Computed values

monoclinic HfO2 (P21/c), Ti on Hf's site next to interstitial Li, charge 0, spin 1/2, about C1 symmetry, nucleus: O with 2 Hf at 2.04 to 2.12 Å, 1 Li at 2.10 Å and 1 Ti at 2.12 Å, 2.12 Å from the atom with the most spin by PBEsol on HSE06 geometries -> ¹⁷O Fermi contact term 3.26 MHz, anisotropic ¹⁷O hyperfine coupling constant b (A∥ = a + 2b) -2.56 MHz, ¹⁷O quadrupole coupling constant -1.35 MHz, spin density integrated over the atom's Voronoi cell 0.019 electrons
baddeleyite (ZrO₂), Ti-O pair (Ti_Zr–Oᵢ), charge -1, spin 1/2, about C1 symmetry, nucleus: O with 1 O at 2.04 Å and 3 Zr at 2.09 to 2.22 Å, 2.04 Å from the atom with the most spin by r2SCAN on HSE06 geometries (remark: this charge is never the stable one; in a test radical the isotropic part was over 25% off the all-electron value) -> ¹⁷O Fermi contact term -70.6 MHz, anisotropic ¹⁷O hyperfine coupling constant b (A∥ = a + 2b) -64.9 MHz
sapphire (Al₂O₃), Ge-Hf pair (GeAl–HfAl), charge -1, spin 1/2, about C3 symmetry, nucleus: O with 3 Al at 1.81 to 1.91 Å and 1 Ge at 2.01 Å, 2.01 Å from the atom with the most spin, mean of 3 alike by DD-PBE0 on HSE06 geometries -> ¹⁷O Fermi contact term -46.1 MHz, anisotropic ¹⁷O hyperfine coupling constant b (A∥ = a + 2b) -10.5 MHz, ¹⁷O quadrupole coupling constant -2.00 MHz, spin density integrated over the atom's Voronoi cell 0.065 electrons